Calculated properties

Task: estimate the r2SCAN+rVV10 result for tricarbonyl(trimethylenemethane)ruthenium adsorbed on hydroxylated monoclinic ZrO₂(-111) with 4.5 bridging OH nm⁻² (1.33 nm² supercell).
Answer: closest O···Zr contact, O of the molecule to Zr of the surface 2.66 Å and Bader charge of the adsorbate -0.01 e